Simulation summary

Y2CuGe6 in Amm2; r2SCAN meta-GGA; formation energy: -0.4 eV per atom
LiCaRhF6 in P-31c; r2SCAN meta-GGA; formation energy: -2.9 eV per atom
Ba2Mg12Sn7 in P-3; r2SCAN meta-GGA; formation energy: -0.4 eV per atom
C18H24N6NiS4 in C2; r2SCAN+rVV10; formation energy: 0.0 eV per atom
Ca2Pd15Ag2 in R-3m; r2SCAN meta-GGA; formation energy: -0.2 eV per atom
CaPd2Pt in R-3m; r2SCAN meta-GGA; formation energy: -0.6 eV per atom
CuPdSe4 in C2/m; r2SCAN meta-GGA; formation energy: -0.2 eV per atom
Ba5Ag2Zn5 in C2/m; r2SCAN meta-GGA; formation energy: -0.2 eV per atom
Pd7AuP2 in I4/mmm; r2SCAN meta-GGA; formation energy: -0.4 eV per atom
FrLaMnSe3 in Cmcm; r2SCAN+rVV10; formation energy: -1.7 eV per atom
La2Ni4Ga5 in Fmmm; r2SCAN meta-GGA; formation energy: -0.5 eV per atom
Sr16Ru15O48 in P-1; r2SCAN meta-GGA; formation energy: -2.0 eV per atom
Sr3Ir2Sb4 in C2/m; r2SCAN+rVV10; formation energy: -0.7 eV per atom
AgGaSn in Imm2; r2SCAN meta-GGA; formation energy: 0.1 eV per atom
LiTlCeBr6 in P-31c; r2SCAN+rVV10; formation energy: -1.6 eV per atom
LaIr3Pd2 in P6/mmm; r2SCAN meta-GGA; formation energy: -0.4 eV per atom
In4GeSe4 in Pa-3; r2SCAN+rVV10; formation energy: -0.6 eV per atom
K2USb2S6 in C2/m; r2SCAN+rVV10; formation energy: -1.1 eV per atom
Cs3KMn2Cl8 in P-3m1; r2SCAN+U+rVV10; formation energy: -2.0 eV per atom
YPd2In7 in I4/mmm; r2SCAN meta-GGA; formation energy: -0.5 eV per atom
BaPdGe2Si in I4mm; r2SCAN meta-GGA; formation energy: -0.5 eV per atom
YMn3Si2 in P6/mmm; r2SCAN meta-GGA; formation energy: -0.5 eV per atom
Y2Fe3Ge4 in Cmce; r2SCAN meta-GGA; formation energy: -0.4 eV per atom
Ba2MgPd3Sb4 in P-4m2; r2SCAN+rVV10; formation energy: -0.9 eV per atom